DFT results

r²SCAN gives the (31$\bar{2}$) Co1 Si2 Ta2 surface (C2/m) a surface energy of 2.36 J/m2.
r2SCAN+rVV10 gives the (100) ordered ZnSnSb$_{1.5}$As$_{0.5}$ surface (C2) a surface energy of 0.69 J/m2.